DFT results

According to r²SCAN+rVV10, Pb<sub>7</sub>Bi<sub>4</sub>Te<sub>11</sub>Se<sub>2</sub> (P-1) has a modulus of rigidity (G) of 21 GPa and an elastic modulus of 51 GPa.
At the r2SCAN level, Li<sub>5</sub>Pd<sub>4</sub>Pt (P4/m) shows a modulus of rigidity (G) of 31 GPa and an elastic modulus of 82 GPa.